Calculated properties

interface diffusion of Co along the Cu(111)‖3C-SiC(111) coincidence interface (Si-terminated 3C-SiC), coincidence-site match of 13:9 surface cells, θ = 13.9°, SiC strain -1.4%, -1.4% / RPBE (remark: the same calculation in r2SCAN missed its lab check; an idealized interface) / Em of the Co–vacancy complex on Cu sites, ∥ [-101]: 0.94 eV / Em of the Co–vacancy complex on Cu sites, ∥ [1-21]: 0.94 eV / migration energy of the Co interstitial or interstitialcy along [-101]: 1.33 eV / migration energy of the Co interstitial or interstitialcy along [1-21]: 1.33 eV